Calculated properties

| Crystal | Space group | System | Method | Remark | Result |
|---|---|---|---|---|---|
| Al-precovered Mo(321) (5.4 Al per nm²) with adsorbed MoO2Br2 | - | cell cross-section 1.11 nm^2 | rev-vdW-DF2 | this method missed its lab check on clean surfaces; it may split as it lands | adsorption energy (negative values indicate binding) -5.46 eV |
| non-crystalline In-Zn oxide of metal composition In:Zn = 1:3 | - | O atom (of those within 4 Å) whose 1s level changes most at an O vacancy (charge +2) | r2SCAN with half a core hole | such values missed their lab check; a learned potential made the glass; some sites include a lasting rearrangement of the glass | spectral centroid E_c of the O K-edge absorption over 528–548 eV at 1 eV broadening, calibrated using the measured ZnO peak and averaged over the 14 sites with 1 In + 3 Zn coordination 538.66 eV; centre of gravity of the oxygen K-edge absorption spectrum over 528–548 eV, with 1 eV broadening and calibration to the measured peak of ZnO, averaged across the 8 sites with 4 Zn as bonded neighbours 538.76 eV; E_onset(defect) − E_onset(defect-free) for the O K edge of the same atom, averaged over 34 sites -0.18 eV; O K-edge absorption onset shift relative to the same atom without the defect, minimum over 34 sites -1.07 eV; O K-edge XANES onset shift vs. the same atom without the defect (max of 34 sites) 0.53 eV; 1σ(ΔE_onset) for O K-edge absorption over 34 sites 0.39 eV |
| gaseous Rh(Me-amd)(cod) | - | name: (1,5-cyclooctadiene)(N,N'-dimethylacetamidinato)rhodium | G0W0@ωB97X-D3(BJ)//ωB97X-D3(BJ) | not checked against measurements | binding energy of occupied level 13, counted from the highest, with levels of like energy grouped 12.6 eV; binding energy of occupied level 14, counted from the highest, with levels of like energy grouped 13.2 eV; binding energy of occupied level 15, counted from the highest, with levels of like energy grouped 13.9 eV; binding energy of occupied level 16, counted from the highest, with levels of like energy grouped 14.1 eV; binding energy of occupied level 17, counted from the highest, with levels of like energy grouped 14.5 eV; binding energy of occupied level 18, counted from the highest, with levels of like energy grouped 15.2 eV |
| H12Si108 model of a-Si:H with 10% H | - | reaction Si-Si + HCl → Si-Cl + H-Si of one molecule with one Si-Si bond, lowest obtained in a survey of bonds of the same type | r2SCAN+rVV10 | this method missed its lab check on reaction energies; a learned potential made the glass; some cells of the glass have a lower form | reaction energy ΔE referenced to the isolated molecule and the bare glass, negative if favorable -1.74 eV |
| SF4 adsorbed on bare monoclinic ZrO2(-111) | - | coverage 0.75 per nm², intact | r2SCAN+rVV10 | at best metastable, as a reacted form is lower in r2SCAN+rVV10 | surface distortion energy 0.34 eV; adsorbate strain energy (distortion/interaction analysis) 0.57 eV; adsorbate-surface interaction energy E_int at the adsorbed geometry -1.84 eV; nonlocal vdW term of the adsorption energy -0.32 eV; zero-point energy change upon adsorption (ΔZPE) 0.02 eV; largest harmonic wavenumber of the adsorbed species 780 cm-1 |
| cubic nickel disilicide | Fm-3m, cubic | Cl at a vacancy of Si near Si on Ni's site | r2SCAN | not checked against measurements; the real crystal may never be dilute in its defects | formation energy relative to that of off-center Cl on Ni's site -0.67 eV |
| Al(dmap)I adsorbed on Al/Cu-terminated θ-CuAl2(101) | - | dmap: 1-dimethylamino-2-propoxide | rev-vdW-DF2 | - | d(Al–N) in the adsorbate 2.08 Å; maximum C-N bond length within the adsorbate 1.50 Å; d(Al–I) in the adsorbate 2.58 Å |
| amorphous Al2O3 with 7.2 OH per nm² | - | N atom (in C8H25N4Zr; bonded to 2 C and Zr; one of 3 alike) of reacted Zr(NMe2)4 (turned into C8H25N4Zr (with H from the slab, on O)), coverage 0.45 per nm² | r2SCAN ΔSCF on r2SCAN+rVV10 geometries | its lab check passed, but had no case like this; one small patch, and a learned potential made the glass; the surface is metastable, as it has a lower form; other products may be lower | N 1s binding energy (referenced to the vacuum level of the adsorbate-free surface, calibrated to one measured line) 402.28 eV |
| reaction IrCp(CO)2* + O* → IrCp(CO)* + CO2* on Ir(100) | - | - | RPBE//rev-vdW-DF2 | this method puts whole depositions too far uphill; an adsorbate's ring lies on the surface, and has nearly left its metal | reaction energy for separately adsorbed reactants and products 0.62 eV |
| silicon (100) surface in the 2×1 reconstruction with one hydrogen atom at each end of every dimer | - | etch step (*Si)2(*SiH)SiH + Br(g) → (*Si)2(*SiH)Si• + HBr(g) (Br• taking H), supercell cross-section 1.18 nm² | r2SCAN+rVV10 | not checked against measurements; without the halogen atom's spin-orbit coupling | ΔE (separated reactants → separated products) -0.51 eV |
| cubic yttrium oxide | - | Ca(Y)–Ge(Y) complex, lowest-energy configuration for each charge state | r2SCAN | not checked against measurements | defect relaxation volume in charge state +2 at E_F = E_VBM -3.7 Å³; Ω_rel for q = +2 with E_F at the conduction-band minimum 5.0 Å³ |
| aqueous Si–N bond hydrolysis in the silicon nitride model cluster Si(NHSiH3)3-NH2 with assistance from H2PO4⁻ | - | 1 M etchant, 3 more waters treated explicitly, associative channel | r2SCAN-D4/SMD//B3LYP-D4 | this method missed its lab check; the change with temperature is unreliable; another of the molecules may react from a side branch more easily; ωB97M-V's Si-N barriers are far below those from measured etch rates | base-10 logarithm of the per-bond Eyring rate in s⁻¹ at 80 °C and an etchant concentration of 1 mol L⁻¹ 6.2 |
| a shorted capacitor of polar (Pca21) Hf0.5Zr0.5O2 (001) between Ti-ended TiN(111) electrodes | - | 8 cation planes thick, ordered alloy, rock-salt TiN strained to fit the film, abrupt single-domain model, polarization counted from cubic fluorite, with 1/2 O removed for each outermost cation at its top interface, polarized toward the top interface | PBEsol on r2SCAN+rVV10 geometries | not checked against measurements; the film became distorted at an interface; the reference film became distorted at an interface | top-interface n-type SBH change from its stoichiometric value 0.03 eV |
| reaction Ti(N(CH3)2)3(Cp)* → Ti(CH3NCH2)(N(CH3)2)2(Cp)* + H* on Si-terminated C54-TiSi2(111) precovered with 4.4 I per nm² | - | cell cross-section 1.82 nm^2 | optB88-vdW//rev-vdW-DF2 | the same calculation in rev-vdW-DF2 missed its lab check on clean surfaces' barriers | E_a from the adsorbed reactant 0.62 eV; apparent activation energy relative to the gas-phase reactant -0.19 eV |
| Y,H-codoped polar orthorhombic Hf0.5Zr0.5O2 (Pca2₁) with Y on 3.12% of cation sites and H on 1.56% of anion sites | - | unstressed, a single quasi-random Zr16Hf15YO63H supercell, uniform P reversal in which polar and spacer layers trade places | r2SCAN+rVV10 | this method missed its lab check; another path to the same state is lower; real films switch at far lower fields | forward intrinsic coercive field (maximum-slope estimate from the switching path) 17.1 MV/cm; theoretical intrinsic coercivity from the steepest slope of the polarization-reversal path, backward 15.6 MV/cm |
| Y:HfO2 in the antipolar Pbca phase, 6.25 cation% Y, with compensating V_O on 1.56% of O sites | - | in-plane lattice fixed to the polar phase's (111) plane at +1% biaxial strain, most stable orientation of this phase, one Hf30Y2O63 special quasirandom structure | r2SCAN+rVV10 | - | volume per cation 33.78 Å³; mean biaxial stress (tension positive) 4.3 GPa |
| monoclinic hafnium oxide | P2_1/c, monoclinic | In(Hf)–H(i) complex, μ_tot(q = -1) = 1 μB, μ_tot(q = -2) = 0 μB, q = -1 in a metastable atomic configuration | DD-r2SCAN + one-dimensional multiphonon theory with HSE06 coupling | one charge is never the lowest (negative U); the pair isn't bound at some charges; such values missed their lab check badly, and real capture can be far faster | electron capture cross section by direct multiphonon emission at room temperature for the defect in charge state -1 1.5e-19 cm² |
| amorphous tin zinc oxide (Sn:Zn = 2:1 in atomic ratio) with interstitial hydrogen | - | mean value over the sites | HISS | a learned potential made the glass; not checked against measurements; some of its traps are shallow in r2SCAN, and may ionise in a larger cell | hydride-to-hydroxyl conversion energy at charge -1 with two electrons trapped beside the OH -0.86 eV |
| non-crystalline Ga-Zn oxide of metal composition Ga:Zn = 1:1 | - | O atom (bonded to 2 Ga and 1 Zn; 2.93 Å from the defect) at an O vacancy (charge 0; the missing O was bonded to 2 Ga and 1 Zn; nearest metals Zn at 1.5 Å, Ga at 1.6 Å, Ga at 2.5 Å, Zn at 3.0 Å and Ga at 3.3 Å) | r2SCAN | not checked against measurements; a learned potential made the glass; with the core hole its sign may differ | O 1s XPS binding energy shift (initial-state approximation) referenced to the mean of all O sites in the defect-free film 0.31 eV; initial-state ΔBE(O 1s) vs. the same atom without the defect 0.02 eV |
| shorted Hf0.5Zr0.5O2-based FeCAP (Pca21 phase, (111) orientation) with Ir(111) electrodes | - | 6 cation planes thick, ordered alloy, fcc Ir strained to fit the film, abrupt single-domain model, polarization counted from cubic fluorite, polarized from bottom to top, with one O vacancy in the outermost layer at the top interface, one per 45 Å², neutral cell | r2SCAN+rVV10 | not checked against measurements | nearest Zr-to-vacancy distance (relaxed) 2.24 Å; nearest O-to-vacancy distance (relaxed) 2.36 Å; nearest Ir-to-vacancy distance (relaxed) 1.63 Å; nearest Hf-to-vacancy distance (relaxed) 2.09 Å |
| Ia-3 In2O3 with 4.8×10²⁰ Ge atoms/cm³ occupying 1.56% of the In positions | - | supercell with periodic neutral dopants, first shell 6 O, lattice vectors of the undoped host (r2SCAN), local symmetry -3 | r2SCAN | not checked against measurements; another form is close in energy, and other methods may prefer it | SOC-induced change in E_F − E_CBM (undoped host, rigid-band approximation, same electron concentration) -0.001 eV |
| amorphous InGaZnO4 with 6.9 OH/nm² | - | band of the O-H stretch of weakly hydrogen-bonded OH bonded to Ga and In (one mode per cell) at the reacting site after the step O-H* + O-SiMe2(NMe2)* → (O)2SiMe2* + HNMe2 (earlier: SiMe2(NMe2)2 binds at O-H and loses NMe2 as HNMe2), supercell cross-section 1.2 nm² | rev-vdW-DF2 | not checked against measurements; one small patch, and a learned potential made the glass; the product may have lower forms | infrared band strength per cell for out-of-plane polarisation 25 km/mol |
| HfS2(P-3m1):Ta_Hf 4.17%, 6.2×10²⁰ cm⁻³ | - | bulk, supercell with neutral dopants, fixed undoped r2SCAN+rVV10 lattice, Wyckoff site symmetry -3m, spin-orbit coupling omitted | LAK on r2SCAN+rVV10 geometries | not checked against measurements; another form is close in energy, and other methods may prefer it | Ta-projected weight of the conduction-band edge 12 %; exchange splitting of the conduction band minimum (minority minus majority spin) 0.029 eV |
| amorphous In-Ga-Zn oxide (In:Ga:Zn = 1:1:2) | - | In atom (bonded to 5 O; 3.91 Å from the defect) at interstitial H (charge -1; as H on metal; nearest metals Zn at 1.8 Å, Zn at 1.8 Å, Zn at 2.5 Å, Zn at 2.7 Å and In at 3.0 Å) | HSE06 on r2SCAN geometries | such values missed their lab check, which had only other elements; a learned potential made the glass; usually not the lowest form at this charge | ¹¹⁵In quadrupolar coupling constant C_Q 268 MHz |